DFT results

At the r²SCAN+rVV10 level, Fm-3m Al (111)/P-3m1 BaMg2Sb2 (0001), coincidence cell 3 (remark: this method failed a lab check: work of separation) shows a W_sep of 0.831 J/m^2.

According to r²SCAN+rVV10, P63/mmc V2AlC (0001)/Pmn21 Cu2CdGeS4 (010) (remark: this method failed a lab check: work of separation) has a W_sep of 3.04 J/m^2.

At the r²SCAN+rVV10 level, Fm-3m SnF3 (110)/F-43m YNiBi (110), coincidence cell 2 shows a W_sep of 1.94 J/m^2, a shortest nearest-neighbor distance across the interface of 2.12 Å and an interface dipole potential step ΔV of 1.26 eV.

According to r²SCAN+rVV10, Pm-3m PbTiO3 (100)/F-43m ZnS (100) has a W_sep of 1.10 J/m^2, a shortest nearest-neighbor distance across the interface of 1.95 Å and an interface dipole potential step ΔV of -0.0422 eV.

According to r²SCAN+rVV10, P63/mmc Er (10-11)/Cmcm NaAlF4 (010) (remark: this method failed a lab check: work of separation) has a W_sep of 0.356 J/m^2.

According to r²SCAN+rVV10, P63/mmc Dy (0001)/Im-3m V (110), coincidence cell 4 has a W_sep of 3.29 J/m^2, a shortest nearest-neighbor distance across the interface of 2.81 Å and a Φ(Dy) − Φ(V) of -1.63 eV.

According to r²SCAN+rVV10, R-3m Ba2PCl(0001) on P63/mmc MoTe2(0001) has a W_sep of 0.201 J/m^2, a shortest nearest-neighbor distance across the interface of 3.33 Å and an interface dipole potential step ΔV of -0.213 eV.

At the r²SCAN+rVV10 level, R-3m NaN3 (01-12)/P42/mnm MgF2 (101), coincidence cell 2 shows a W_sep of 0.476 J/m^2, a shortest nearest-neighbor distance across the interface of 2.19 Å and an interface dipole potential step ΔV of -0.688 eV.

According to r²SCAN+rVV10, P63/mmc Ru (10-11)/Pna21 ZnSiN2 (010) (remark: this method failed a lab check: work of separation) has a W_sep of 2.94 J/m^2.

At the r²SCAN+rVV10 level, Pm-3m BaZrO3(100) on P42/mnm MgTa2O6(100) shows a W_sep of 1.48 J/m^2, a shortest nearest-neighbor distance across the interface of 1.83 Å and an interface dipole potential step ΔV of -2.04 eV.

According to r²SCAN+rVV10, a film of Pd (001) on Nb2O5 (111) (remark: this method failed a lab check: a work of adhesion's change between two substrates) has a W_sep of 1.13 J/m^2, an interfacial work of adhesion (bounded above by 2γ of the metal) of 1.13 J/m^2 and an equilibrium wetting angle θ_eq of 117 deg.

According to r²SCAN+rVV10, Pnma PtGe(011) on P63/mmc Ru(10-10) has a W_sep of 3.32 J/m^2, a shortest nearest-neighbor distance across the interface of 2.36 Å and a Φ(PtGe) − Φ(Ru) of 0.00454 eV.

At the r²SCAN+rVV10 level, Pn-3m SiC2N4 (110)/F-43m ZnSe (110) shows a W_sep of 0.787 J/m^2, a shortest nearest-neighbor distance across the interface of 2.00 Å and an interface dipole potential step ΔV of 0.280 eV.

At the r²SCAN+rVV10 level, Pm-3m ZrRu (100)/Fm-3m TiC (100) shows a W_sep of 3.25 J/m^2, a shortest nearest-neighbor distance across the interface of 2.07 Å and a Φ(ZrRu) − Φ(TiC) of -0.512 eV.

According to r²SCAN+rVV10, Pmmn CuTe (001)/Cmc21 Si2N2O (110) (remark: this method failed a lab check: work of separation) has a W_sep of 0.353 J/m^2.

At the r²SCAN+rVV10 level, R-3m Bi3Se4(0001) on C2 BaTi2O5(001) (remark: this method failed a lab check: work of separation) shows a W_sep of 0.245 J/m^2.